[DD-r²SCANH with spin-orbit coupling] Lu2Hf4O11 [Cm]: DD-r²SCANH Eg(min. direct) − Eg(fundamental) = 0.27 eV
[DD-r²SCANH with spin-orbit coupling] RbAuO2 [Cmcm]: DD-r²SCANH Eg(min. direct) − Eg(fundamental) = 0.50 eV
[DD-r²SCANH with spin-orbit coupling] CsAgBr2 [Cmcm]: DD-r²SCANH Eg(min. direct) − Eg(fundamental) = 0.39 eV
[DD-r²SCANH with spin-orbit coupling] TlCaI3 [R3c]: DD-r²SCANH Eg(min. direct) − Eg(fundamental) = 0.08 eV